DFT results

Ir₃Nb₁₂Ta (Pmmm, no. 47)
functional: r2SCAN
reflectance at 450 nm: 63 %
reflectance at 550 nm: 66 %
reflectance at 633 nm: 65 %
reflectance at 650 nm: 65 %

PtLaCa₂Ba (P4/mmm, no. 123)
functional: r2SCAN
reflectance at 450 nm: 47 %
reflectance at 550 nm: 54 %
reflectance at 633 nm: 52 %
reflectance at 650 nm: 52 %